chromium phosphorus tetrasulfide [C2/m, monoclinic], As_P center, 1/6 substitution | DFT-r2SCAN | net magnetic moment of the simulation cell (spin only) 18 μ_B | largest on-site spin moment 2.848 μ_B
Mn6FeGaN2 [Fm-3m, cubic], Ga_Fe^{0} center, 40-atom supercell | HSE12 | net magnetic moment of the simulation cell (spin only) 98.04 μ_B | largest on-site spin moment 3.635 μ_B
Pb4SnSe4Te [Cm, monoclinic], Se_Pb^{0} center (site 3 of 4), 30-atom supercell | DFT-PBEsol (remark: doubtful) | net magnetic moment of the simulation cell (spin only) 0.212 μ_B | largest on-site spin moment 0.044 μ_B
ZnBi2MnO6 [R3], neutral Bi vacancy (site 2 of 2), 30-atom cell | TASK | net magnetic moment of the simulation cell (spin only) 6.005 μ_B | largest on-site spin moment 3.117 μ_B
Cs3TeO3F3 [R3, rhombohedral], S_F center, 1/9 substitution | MS-B86bl | net magnetic moment of the simulation cell (spin only) 1 μ_B | largest on-site spin moment 0.354 μ_B
HfSn3O8 [Cm, monoclinic], Vac_Sn^{0} center (site 3 of 3), 36-atom supercell | DFT-PBEsol | net magnetic moment of the simulation cell (spin only) 4 μ_B | largest on-site spin moment 0.658 μ_B
MgCd5S2Te4 [P3m1], P substituting for Te (site 3 of 4), 1 in 12 | BEEF-vdW (remark: doubtful) | net magnetic moment of the simulation cell (spin only) 0.273 μ_B | largest on-site spin moment 0.032 μ_B
Cs2NaAlF6 [Fm-3m], S substituting for F, 1 in 24 | DFT (LDA) | net magnetic moment of the simulation cell (spin only) 1 μ_B | largest on-site spin moment 0.913 μ_B
silicon(IV) oxide [C2, monoclinic], vanadium substitutional on Si (site 4 of 4), x_V = 5% | DFT-PBEsol | net magnetic moment of the simulation cell (spin only) 1 μ_B | largest on-site spin moment 0.750 μ_B
Mn2TiSe4 [P1, triclinic], I_Se center (next to 3 Mn and 1 Ti), 1/20 substitution | DFT-HSE06 (remark: doubtful) | net magnetic moment of the simulation cell (spin only) 49 μ_B | largest on-site spin moment 4.493 μ_B
cinnabar-type mercury oxide, Co_Hg center, x_Co = 8.33% | rVV10 (remark: doubtful: the moment doesn't fit the electron count, so bands are partly filled on this k-mesh) | net magnetic moment of the simulation cell (spin only) 3.261 μ_B | largest on-site spin moment 2.449 μ_B
alpha-K3NiO2, Vac_O^{0} center, 24-atom supercell | DFT-PBEsol | net magnetic moment of the simulation cell (spin only) 4 μ_B | largest on-site spin moment 0.743 μ_B